First-principles data

PET-OMAD-S (machine-learned potential) predicts that orthorhombic Sn<sub>3</sub>PbO<sub>8</sub> in Immm, orthorhombic (remark: doubtful: the cell and its end members may not have kept one structure) has an energy relative to the composition-weighted average of PbO<sub>2</sub> and SnO<sub>2</sub> in their P42/mnm forms of 12.01 meV per atom.